Calculated properties

formula	space group	functional	calculated E_gap [eV]
Sr10V6O25	P-6	HSE06	3.55